Computed values

| Crystal | Space group | System | Theory | Remark | Defect formation energy [eV] |
|---|---|---|---|---|---|
| Co2Ni3Cu2 | I4mm | neutral Co vacancy (next to 4 Co and 8 Ni), 35-atom cell, from the pure elements | PBEsol | - | 1.84 |
| In2Ni6C | Fm-3m, no. 225 | neutral C(i), supercell size: 36 atoms, reference: pure elements | optB88-vdW | doubtful: it includes the strain energy of another functional's geometry | 1.22 |
| ZnAu11Ba | P-1, no. 2 | neutral V(Au) (next to 10 Au), supercell size: 26 atoms, reference: pure elements | SOGGA | doubtful: it includes the strain energy of another functional's geometry | 1.14 |
| SrAlSiN3 | P21 | neutral Al-on-Sr antisite, 48-atom cell, from the pure elements | PET-OMat-S (machine-learned potential) | - | 1.64 |
| In6Pd6Ca | C2/m, no. 12 | neutral V(Pd) (site 1 of 2), supercell size: 26 atoms, reference: pure elements | r2SCAN+SOC | doubtful: it includes the strain energy of another functional's geometry | 1.51 |
| Zr3Ta2Ge3 | P63/mcm | neutral Ta vacancy, 32-atom cell, from the pure elements | r2SCAN+D3(BJ)-ATM+SOC | - | 1.92 |
| BiAg5Sc6 | Immm, no. 71 | neutral V(Sc) (next to 7 Ag, 1 Bi and 6 Sc), supercell size: 24 atoms, reference: pure elements | r2SCAN+SOC | doubtful: it includes the strain energy of another functional's geometry | 1.42 |
| Cu6AgIr | P4/mmm, no. 123 | neutral V(Cu) (next to 2 Ag, 8 Cu and 2 Ir), supercell size: 32 atoms, reference: pure elements | PBEsol | - | 1.38 |
| W3TaS3Se5 | Pm, no. 6 | neutral V(S) (site 1 of 3), supercell size: 24 atoms, reference: pure elements | r2SCAN-L | doubtful: it includes the strain energy of another functional's geometry | 3.00 |
| GaSc3O6 | Cmc2_1, no. 36 | neutral V(Ga), supercell size: 40 atoms, reference: pure elements | SevenNet-0 (machine-learned potential) | - | 7.92 |
| Sr3CaO4 | Pm-3m | neutral O vacancy (next to 2 Ca and 4 Sr), 32-atom cell, from the pure elements | PBEsol | - | 6.45 |
| AlIr2Ta2Sb | Fdd2, no. 43 | neutral V(Al), supercell size: 24 atoms, reference: pure elements | optB88-vdW | doubtful: it includes the strain energy of another functional's geometry | 4.84 |
| Li3BaNb4O12 | Im-3 | neutral Nb vacancy, 40-atom cell, from the pure elements | HSE06 | doubtful: it includes the strain energy of another functional's geometry | 13.81 |
| Mg4La2RhAg | Amm2 | neutral Mg vacancy (next to 2 Ag, 5 La, 4 Mg and 1 Rh), 32-atom cell, from the pure elements | r2SCAN | - | 1.57 |
| Al2Ga5As5Sb2 | P1, no. 1 | neutral Al(As) (site 3 of 5), supercell size: 28 atoms, reference: pure elements | HSE06 | doubtful: it includes the strain energy of another functional's geometry | 3.42 |
| Al4MgLi3 | P-4m2, no. 115 | neutral Mg(Al) (next to 4 Al and 8 Li), supercell size: 32 atoms, reference: pure elements | r2SCAN+D3(BJ) | doubtful: it includes the strain energy of another functional's geometry | 0.04 |
| ZnRh2B | P2_1/m, no. 11 | neutral V(Zn), supercell size: 32 atoms, reference: pure elements | SOGGA11 | doubtful: it includes the strain energy of another functional's geometry | 1.41 |
| Al3PtY3Ge2 | P-62m, no. 189 | neutral V(Ge), supercell size: 27 atoms, reference: pure elements | PBEsol | - | 2.32 |
| Al2Ga4InP7 | R3m, no. 160 | neutral V(P) (site 1 of 7), supercell size: 42 atoms, reference: pure elements | r2SCAN | - | 3.58 |
| Nb2CuC | P63/mmc | neutral Cu vacancy, 32-atom cell, from the pure elements | HSE06 | doubtful: it includes the strain energy of another functional's geometry | 1.34 |
| langasite Ba3Fe3Si2TaO14 | - | neutral Si(i), supercell size: 46 atoms, reference: pure elements | BEEF-vdW | not the ground state; doubtful: it includes the strain energy of another functional's geometry | -2.19 |
| ZrCuI6 | C2, no. 5 | neutral V(I) (next to 1 Zr), supercell size: 32 atoms, reference: pure elements | HSE06+D3(BJ) | doubtful: it includes the strain energy of another functional's geometry | 1.06 |
| Y8Ge3SbTe4 | R-3m, no. 166 | neutral N(i), supercell size: 32 atoms, reference: pure elements | LDA | doubtful: it includes the strain energy of another functional's geometry | -1.16 |
| Sc4IrNi2 | R-3m | neutral H interstitial, 28-atom cell, from the pure elements | HSE06 | doubtful: it includes the strain energy of another functional's geometry | -0.69 |
| AlY2LaC | P4/mmm, no. 123 | neutral V(La), supercell size: 40 atoms, reference: pure elements | r2SCAN | - | 3.58 |
| CaBa5 | P4/mmm, no. 123 | neutral Ca(i), Ca-rich limit, 24-atom supercell | r2SCAN+SOC | doubtful: it includes the strain energy of another functional's geometry | 1.41 |
| MgSr2S3 | P-3m1, no. 164 | neutral Cu(i), supercell size: 24 atoms, reference: pure elements | r2SCAN | - | 3.17 |
| gallium tantalate | Pnc2, no. 30 | neutral Ta(Ga), supercell size: 24 atoms, reference: pure elements | r2SCAN | - | -0.33 |
| LaCa3Sr2Te6 | C2/m, no. 12 | neutral La(Sr), supercell size: 36 atoms, reference: pure elements | r2SCAN | - | 0.61 |
| barium thiosilicate | P2_1/m, no. 11 | neutral Li(i), supercell size: 28 atoms, reference: pure elements | r2SCAN+D3(BJ)-ATM | - | 0.81 |
| Ni3PdLaB | P6/mmm, no. 191 | neutral V(La) (6-fold site), supercell size: 36 atoms, reference: pure elements | PBEsol | - | 3.89 |
| Ga2CdSe2Te2 | P1, no. 1 | neutral V(Ga) (site 2 of 2), supercell size: 35 atoms, reference: pure elements | r2SCAN+D3(BJ) | - | 3.20 |